Within DFT (r2SCAN), TiN (Fm3̄m) (under uniaxial strain perpendicular to (100), in-plane lattice parameters fixed) (remark: past the first instability in r2SCAN) is found to have a lowest normal-mode frequency of a small supercell at tensile strain ε = 9% (centre-of-mass translations omitted, negative for an unstable mode) of -1.81 THz and a lowest normal-mode frequency of a small supercell at tensile strain ε = 12% (centre-of-mass translations omitted, negative for an unstable mode) of -4.25 THz.
Within LC-ωPBE-D3(BJ)/SMD//B3LYP-D4, the aqueous cleavage of the Si-O bond of SiH3-OSiH3 (a cluster model of hydrogen silsesquioxane) by OH⁻ (3 further explicit waters, etchant at 1 mol/L, associative path) (remark: this method missed its lab check; rough, as its top isn't a saddle) is found to have a Gibbs free energy barrier at 25 °C (largest rise from the reactants or any preceding minimum) of 38.6 kJ/mol and a log10(k_Eyring/s⁻¹) per bond at 25 °C with 1 mol/L etchant of 6.0.
Within optB88-vdW//rev-vdW-DF2, SiH₃SiH₂ adsorbed on the Ru(0001) surface with 2.5 preadsorbed acetylacetonate ligands per nm² (1.59 nm² cell, acac: acetylacetonate) (remark: the same calculation in rev-vdW-DF2 missed its lab check on clean surfaces; an adsorbate has partly split) is found to have a reaction energy of formation from gaseous SiH₄ and gaseous H₂ of -3.37 eV.
Sb_B in zinc blende BP (1e20 neutral defects per cm³ at 300 K, in the relaxation time approximation) was studied in PBEsol (partly with r2SCAN force constants) + T-matrix and Boltzmann transport (remark: the same calculation in r2SCAN missed its lab check; rough, as its electronic state depends on the k-points), where its cut-off frequency below which phonon modes account for 50% of the lattice heat conduction equals 5.5 THz and its phonon mean free path ℓ at which the normalised accumulated κ is 50% equals 110 nm.
SiCl3F adsorbed on Si-terminated MnP-type RhSi(011) (axes b < a < c) was studied in detailed balance with unit sticking on rev-vdW-DF2 (remark: this method missed its lab check on binding energies), where its log10(k_des/s⁻¹) at 200 °C equals 12.2, its log10(k_des/s⁻¹) at 300 °C equals 12.8 and its log10(k_des/s⁻¹) at 400 °C equals 13.2.
Within PBE0-D3(BJ)//ωB97X-D3(BJ), the gas-phase dissociative ionization e⁻ + SbMe2(NCO) → SbMe(NCO)⁺ + CH3 + 2 e⁻ (remark: not checked against measurements) is found to have a thermodynamic threshold energy at 0 K of 10.24 eV.
RbCu₄Se₃ (P4/mmm) (geometry optimized at the r²SCAN level) was studied in r2SCAN + SOC + Boltzmann transport with a constant mean free path (remark: not checked against measurements), where its transverse orbital magnetoresistance Δρ/ρ at Bλ = 100 T nm (averaged over three axes) equals 0.74 %, its transverse orbital magnetoresistance Δρ/ρ at Bλ = 1000 T nm (averaged over three axes) equals 34 %, its orbital Δρ_∥/ρ_0 averaged over three axes at Bℓ = 100 T·nm equals 0.20 % and its orbital Δρ_∥/ρ_0 averaged over three axes at Bℓ = 1000 T·nm equals 3.0 %.
an isolated pair of neutral Mg and Cd atoms (lowest electronic state found, relative to the separate atoms) was studied in scalar-relativistic Hartree-Fock (remark: not checked against measurements), where its pair potential V(r) at r = 0.2 Å equals 10400.2 eV, its pair potential V(r) at r = 0.25 Å equals 6389.9 eV, its pair potential V(r) at r = 0.3 Å equals 4214.8 eV, its pair potential V(r) at r = 0.35 Å equals 2944.9 eV, its pair potential V(r) at r = 0.4 Å equals 2106.2 eV and its pair potential V(r) at r = 0.45 Å equals 1517.2 eV.